When In<sub>Zn</sub> in sphalerite ZnSe (defect charge +1, concentration 1e20 cm⁻³, carrier-phonon scattering not included) is calculated with r²SCAN + T-matrix and Boltzmann transport (remark: this method missed its lab check on dopants that give free carriers; the defect's scattering is probably a little low), the phonon thermal conductivity at 200 K is 23.8 W/m·K, the phonon thermal conductivity at 400 K is 11.6 W/m·K and the phonon thermal conductivity at 600 K is 7.38 W/m·K.
We ran HSE06 (partly with r²SCAN force constants) + T-matrix and Boltzmann transport on Na<sub>Ga</sub> in wurtzite GaN [P6<sub>3</sub>mc] (charge state +1, 3 unpaired electrons, free-carrier scattering neglected, defect concentration 1 × 10²⁰ cm⁻³, directionally averaged) (remark: the same calculation in r2SCAN missed its lab check on dopants that give free carriers; the defect's scattering is probably a little low; leaves out scattering by the defect's spin or reorientation; the change in the bonds probably reaches beyond the atoms calculated; from a small supercell, whose images affect the defect strongly) and found that its phonon thermal conductivity at 200 K is 115 W/m·K, its phonon thermal conductivity at 400 K is 69.3 W/m·K and its phonon thermal conductivity at 600 K is 52.4 W/m·K.